With PBE+D3(BJ), we obtain for SbVTe4 (space group P63/mmc) a magnetic moment per atom of 0.2 μB per atom.